{"compound": "Si(111):H", "system": "reaction SiCl2(g) + H* → SiHCl2* (insertion in a surface bond) at a surface Si atom, 1.15 nm² cell", "method": "transition-state theory on HSE06-D3(BJ)//r2SCAN+rVV10", "remark": "not checked against measurements", "log10(k/s⁻¹) from the adsorbed state at 800 °C": 10.1, "log10(k/s⁻¹) from the adsorbed state at 1000 °C": 10.4}